Crystal; Space group; System; Method; Remark; Result
gaseous ethylene glycol; -; "C atom (bonded to 2 H, O and C; one of 2 alike), isolated molecule"; r2SCAN ΔSCF on r2SCAN+rVV10 geometries; -; "core-level C 1s binding energy (from the vacuum level, calibrated to one measured line) 292.30 eV; core-level C 1s binding-energy shift (relative to C bonded to 4 H in gaseous CH4) 1.46 eV; initial-state part of the C 1s shift (relative to C bonded to 4 H in gaseous CH4) 1.83 eV; final-state (screening) part of the C 1s shift (relative to C bonded to 4 H in gaseous CH4) -0.37 eV"
amorphous-phase Ga₂O₃; -; "O atom (of a hydroxyl; neighbours Ga at 1.90 Å (which has 5 O), Ga at 2.01 Å (6 O); H at 0.969 Å; 0.97 Å from the defect) at interstitial H (charge +1; as a hydroxyl; nearest metals Ga at 2.3 Å, Ga at 2.6 Å, Ga at 2.7 Å, Ga at 2.8 Å and Ga at 2.9 Å)"; LAK with a full core hole on r2SCAN geometries; "such values missed their lab check; a learned potential made the glass; includes a lasting rearrangement of the glass"; "shift of the onset of the O K-edge absorption (relative to the same atom without the defect) 1.39 eV; shift of the centroid of the O K-edge absorption (relative to the same atom without the defect) 0.55 eV"
α-cristobalite SiO2(101) with 4.9 single silanols per nm²; -; etch step (*O)3SiCl + Cl2(g) → (*O)2SiCl2 + *OCl (Cl2 breaking the Si-O back bond), 1.63 nm² cell; rev-vdW-DF2//r2SCAN+rVV10; not checked against measurements; "adsorption energy before reaction (negative if bound) -0.36 eV; reaction energy (from the separated reactants to the product) 1.97 eV; reaction energy (from the separated reactants to the product, at the best site found) 1.90 eV"
amorphous In-Zn oxide (In:Zn = 1:2); -; "O atom (bonded to 1 In and 4 Zn; to 1 In and 3 Zn without the defect; 3.77 Å from the defect) at interstitial H (charge +1; as a hydroxyl; nearest metals Zn at 2.5 Å, Zn at 2.5 Å, In at 2.7 Å, In at 2.9 Å and Zn at 3.1 Å)"; r2SCAN; "such values missed their lab check; a learned potential made the glass; includes a lasting rearrangement of the glass"; "quadrupole coupling C_Q of ¹⁷O 1.98 MHz; field-gradient asymmetry η 0.55"
dissociation of gaseous ClCN⁺ into CCl and N⁺; -; parent molecule: cyanogen chloride; ωB97M-V//ωB97X-D3(BJ); not checked against measurements; dissociation energy at 0 K 10.34 eV
aqueous conversion of [MoO2(C3H3O4)2(H2O)] (distorted octahedral, singlet, ligand bound by 3 carboxyl O, protonated at carboxyl O ×2) to [MoO2(C3H3O4)2] (octahedral, singlet, ligand bound by 4 carboxyl O, protonated at carboxyl O ×2); -; "balanced by liquid water; ligand, in any protonation state: malonate"; r2SCAN-D4/SMD//B3LYP-D4 with no outer waters; not checked against measurements; standard Gibbs energy change at 25 °C -5.6 kJ/mol
4H-silicon carbide; -; Re on the Si site, on the 2b site with 4 C neighbours at a mean 1.89 Å; HSE06; -; emission width at 300 K (hole capture at charge 0) 0.37 eV
monoclinic hafnium oxide; P2₁/c, #14; Al on the Hf site paired with F on the O site, charge +1, spin 1/2, on the O site with 3 Hf at a mean 2.08 Å, about C1 symmetry, nucleus: O with 3 Hf at 2.12 to 2.21 Å and 1 O at 2.40 Å, with the most spin; r2SCAN on HSE06 geometries; "a lower, rearranged state exists; in a test radical the isotropic part was over 25% off the all-electron value"; "isotropic ¹⁷O hyperfine coupling a -87.0 MHz; axial ¹⁷O hyperfine coupling b (A∥ = a + 2b) -99.5 MHz"